Calculated properties

Rb2PoCl6 [I4/m]; LDA (VWN) (remark: doubtful); orientationally averaged effective hole mass (harmonic average): 2.773 mₑ
VCr8 [I4/mmm], (100) surface, d_slab = 17.0 Å; LDA (remark: doubtful: a missing or small moment may come from starting with too little spin, or none); density of states N(E) averaged over approximately EF ± 0.2 eV: 0.871 states/eV per atom